Computed values

1. NaLuO₂ (I4₁/amd), gap: HSE06, wavelength: 589, thickness: 500: PBE with spin-orbit coupling, by independent particles and with the shift to HSE06's gap electronic permittivity by independent particles with spin-orbit coupling 3.57
2. LiAuCl₂ (R-3m), gap: HSE06, wavelength: 589, thickness: 500: PBE with spin-orbit coupling, by independent particles and with the shift to HSE06's gap electronic permittivity by independent particles with spin-orbit coupling 4.17